Computed values

crystal & system & theory & remark & result \\
\hline
hcp Ru(0001) / AlNi-terminated Cmmm Ni5Al3(001) junction & listed bottom to top, common cell with 15:4 surface unit cells, peak strain 2.7%, successive crystals' close-packed directions rotated 14° & r²SCAN + Landauer transport & this method missed its lab check on sharp joins of pure metals; an idealized interface; it has moments that may be an artifact & specific resistance 1.93 fΩ m²; mean electron reflection probability (incident from the lower Ru) 80.1 %; mean electron reflection probability (incident from the upper Ni5Al3) 49.2 %; Landauer conductance per area 0.3346 ×10¹⁵ S/m² \\
L10 TiAl(101) / 7 atomic planes of N-terminated rock-salt TiN(111) / L10 TiAl(101) junction & stacked bottom to top, 2:4:2 surface unit cells, max. strain 4%, parallel close-packed directions, aligned electrodes & LDA + Landauer transport & the same calculation in r2SCAN missed its lab check on sharp joins of pure metals; an idealized interface; its magnetic state is unsure & specific resistance 2.07 fΩ m²; mean electron reflection probability 64.4 %; Landauer conductance per area 0.3115 ×10¹⁵ S/m² \\